First-principles data

Calculations on TlTi3N (Cmcm) with the Boltzmann equation for a metal (on r²SCAN's electron-phonon coupling, with PBEsol's spin-orbit correction) yield a mean free path of electrons at 300 K in r2SCAN, with any correction for spin-orbit coupling of 3.4 nm, a phonon-limited resistivity at 300 K in r2SCAN, with any correction for spin-orbit coupling of 49.42 μΩ cm, a resistivity at 300 K of a square wire 8 nm wide in r2SCAN, with any correction for spin-orbit coupling of 31.4 μΩ cm, a Drude lifetime of the electrons at 300 K in r2SCAN, with any correction for spin-orbit coupling of 10.6 fs, a ratio of the highest to the lowest resistivity by direction of 4.49 and a phonon-limited resistivity at 300 K along the best direction of 25.59 μΩ cm.
With HSE06, we obtain for Zn<sub>3</sub>TeS<sub>2</sub> (Cc) a formation energy of -0.8 eV/atom.
Calculations on Sc<sub>3</sub>SbTe<sub>2</sub> (R-3m) with r2SCAN yield a magnetic moment of 0.0 μB/atom.
Calculations on TiGeO3 (R-3) with perturbation theory (r²SCAN) yield an electronic permittivity, as AMSET was given it of 5.6.
Calculations on NdMnO<sub>4</sub> (I4<sub>1</sub>/amd) (temperature: 300) with Boltzmann equation in PET-OMat, on a structure that the potential relaxed and DFT didn't (remark: without scattering by spins) yield a mean lattice thermal conductivity at 300 K by the Boltzmann equation in a learned potential of 6.79 W/(m K), a lattice thermal conductivity in its best direction at 300 K by the Boltzmann equation in a learned potential of 9.27 W/(m K), a lattice thermal conductivity in its worst direction at 300 K by the Boltzmann equation in a learned potential of 5.55 W/(m K), a ratio of the best direction's lattice thermal conductivity to the worst's at 300 K by the Boltzmann equation in a learned potential of 1.67, a mean lattice thermal conductivity with one isotope of each element at 300 K by the Boltzmann equation in a learned potential of 6.84 W/(m K) and a lattice thermal conductivity along a at 300 K by the Boltzmann equation in a learned potential of 5.55 W/(m K).
Calculations on ScHfRh<sub>2</sub> (I4/mmm) with r2SCAN yield a formation energy of -1.0 eV/atom.
With LDA, we obtain for TaTe2 (P63/mmc) a formation energy of -0.3 eV/atom.
With r2SCAN, we obtain for AlGeO<sub>3</sub> (P-31m) a formation energy of -2.1 eV/atom.
With r2SCAN, we obtain for Zr<sub>4</sub>Zn<sub>2</sub>O (C2/m) a density of 6.92 g/cm³, an energy above competing phases of 26 meV/atom, a cohesive energy of 5.09 eV/atom and a states at Fermi level of 0.87 per eV per atom.
With Slack's formula on r²SCAN's elastic constants, we obtain for trigonal Mg<sub>3</sub>As<sub>2</sub> a lattice thermal conductivity at 300 K by Slack's formula of 4.56 W/(m K).
With r2SCAN, we obtain for the Sr<sub>2</sub>Nb<sub>2</sub>O<sub>7</sub> (100) surface (P-1) an ionization potential of 6.4 eV.
With strained cells' stresses (r²SCAN+rVV10), we obtain for ordered Mg<sub>0.75</sub>Zn<sub>0.25</sub>Te (P-43m) (temperature: 900, bands: hse06, carriers: holes, doping: 19) a longitudinal modulus, as AMSET was given it of 62 GPa.
With Boltzmann equation in r²SCAN, with S's mass set to 79, we obtain for BiIrS (P2<sub>1</sub>3) (temperature: 300, mass of: S, mass: 79.0) a share of the lattice thermal conductivity that is tunnelling between modes at 300 K by the Boltzmann equation in r2SCAN, with one element's mass changed of 0.81 %, a share of the heat-carrying phonons' scattering that is by four-phonon collisions at 300 K by the Boltzmann equation in r2SCAN, with one element's mass changed of 2.6 %, a free path beyond which half of the heat is carried at 300 K by the Boltzmann equation in r2SCAN, with one element's mass changed of 101.6 nm, a lattice thermal conductivity along a at 300 K by the Boltzmann equation in r2SCAN, with one element's mass changed of 9.47 W/(m K), a lattice thermal conductivity along b at 300 K by the Boltzmann equation in r2SCAN, with one element's mass changed of 9.47 W/(m K) and a lattice thermal conductivity along c at 300 K by the Boltzmann equation in r2SCAN, with one element's mass changed of 9.47 W/(m K).
With r²SCAN+rVV10, we obtain for TiRuSi (Pnma) a bulk modulus of 206 GPa.
With G0W0 with spin-orbit coupling, we obtain for MgSnP2 (I-42d) a calculated band gap of 2.3 eV.
Calculations on Zr<sub>3</sub>SnO<sub>8</sub> (P2) with HSE06 yield a calculated least direct gap of 5.35 eV and a calculated band gap with spin-orbit coupling of 5.23 eV.